PBE predicts that ordered NaCl₀.₅Br₀.₅ (No. 166) (remark: without LO-TO splitting) has a highest Γ-point phonon frequency of 196 1/cm.
LDA predicts that ZnO has a compression modulus of 158 GPa. In the lab, it shows a bulk modulus of 143 GPa (hexagonal, 293 K, polycrystal average from single-crystal data).
SevenNet-l3i5 (machine-learned potential) predicts that Ba3Sn2RuO9 (P-3m1) has a formation energy per atom of -2.00 eV/atom.
MACE-MPA-0 (machine-learned potential) predicts that CaTiO₂Se (No. 156) has a compression modulus of 103 GPa.
PBEsol gives In2Al2P3Sb (Pm) a wavenumber of the lowest-lying optical phonon at the Brillouin zone centre (negative if imaginary) of 18.82 1/cm.
PBEsol gives NaCl-type CsF a hole conductivity effective mass (directional harmonic mean) of 1.819 m₀.
PBEsol gives HfZr2TaSi4 (Pmmm) (at 4.5 GPa) an a of 3.754 Å, a cell parameter along the b axis of 4.589 Å, a length of lattice vector c of 7.574 Å, a ρ of 8.326 g cm⁻³, an avg. NN distance rNN of 2.651 Å and a minimum distance from Zr to its nearest neighbors of 2.692 Å.
PBE+U predicts that Gd₂PrTa₂C₆ (No. 139) has a formation energy per atom of 0.16 eV/atom.
PBEsol predicts that Cd3GaN (Pm-3m) has a ρ of 7.445 g cm⁻³, an avg. NN distance rNN of 2.461 Å, an a of 4.545 Å and an average of the 2 shortest interatomic distances from the Cd site of 2.273 Å.
r2SCAN predicts that ZrSiC₂ (No. 156) has a cell volume per atom of 13.3 A^3/atom.
PBEsol predicts that SnSi₅ (No. 187) has a cell volume per atom of 22.1 A^3/atom.
PBE predicts that half-Heusler YNiBi (F-43m) has a cell volume per atom of 22.7 A^3/atom.
PBE predicts that ordered Ge₀.₈₇₅Si₀.₁₂₅ (No. 156) (-1% equibiaxial strain in (0001)) has a cell volume per atom of 23.1 A^3/atom.
PBEsol gives cubic BaZrO₃ a compression modulus of 163 GPa.
PBE predicts that a nanosheet of Ga₂PBr has a calculated VBM–CBM gap of 0.00 eV.
LDA gives CaNi₅ (No. 191) (remark: doubtful) a cell volume per atom of 12.6 A^3/atom.